Calculations on the step in which adsorbed Mo(CH2CHCH2) and adsorbed O react to give adsorbed Mo(CH2CCH2) and adsorbed OH on Mo(321) with RPBE//rev-vdW-DF2 (remark: this method puts whole depositions too far uphill) yield a reaction energy (each species adsorbed separately) of 0.66 eV.

With r²SCAN, we obtain for Si at an W site in a-WSi2 (sample mean, one value per site) (remark: not checked against measurements; a learned potential made the glass; the glass settled further at some sites; sites were chosen for an easy hop of the host's atom) a barrier to hop into a neighbouring W vacancy of 0.96 eV.